When the V 2p3/2 core level of VMg2O3 (P-3m1) is calculated with r²SCAN+U, the EB referred to the valence-band maximum (VBM) is 515.09 eV.
We ran r²SCAN+rVV10 on PtGeS3 (C2/m) (absolute temperature 300 K) and found that its median free path ℓ of the phonons that carry heat is 90 nm, its median group velocity of heat-carrying phonons is 2.8 km/s and its thermal-conductivity-weighted median phonon lifetime is 27 ps.